Simulation summary

Crystal & System & Functional & Remark & Result \\
\hline
Zn(C2H5)2/Ru(0001) (clean surface) & coverage 0.63 per nm², reacted: split into ZnC2H5 (on Ru) and C2H5 (on Ru), 1 Zn-C bond opened & vdW-DF2 & the same calculation in r2SCAN+rVV10 missed its lab check & energy of reactive adsorption from the gas phase, negative for exothermic adsorption -1.41 eV \\
Co/Si-terminated CoSi(100) with one Co atom 3.0 Å below the surface replaced by Si & - & rev-vdW-DF2 & this method missed its lab check on pure metals; the clean slab may be magnetic; metastable, as a structure with a displaced host atom lies lower & ΔE for host + Si(s) → host with Si replacing one Co + Co(s, ferromagnetic) 2.08 eV \\
unsaturated bond on a Ga atom bonded to three N atoms, close to the interface of SiO2 on the polar faces of Al0.25Ga0.75N & 0.6 Å into the Al0.25Ga0.75N from interface 1, the metal face, (0001), of Al0.25Ga0.75N against SiO2, total charge 0, reaction: among the atoms of Ga• + HF, a step that breaks O-H and forms O-H & HSE06 & one path at one site in one model; the reactants have a lower arrangement; not checked against measurements & initial-state energy, EIS, with the lone neutral dangling bond and HF in the gas phase as the energy zero -0.83 eV \\
tetragonal (P42/nmc) HfO2 with Y on 6.25% of the cation sites and compensating vacancies on 1.56% of the O sites & clamped to the polar phase's (001) plane at 0% biaxial strain, in its own lowest orientation, one quasi-random Hf30Y2O63 cell & LDA & not checked against measurements; the tetragonal cell is distorted, and is tetragonal only on average & direction-averaged optical permittivity 5.09 \\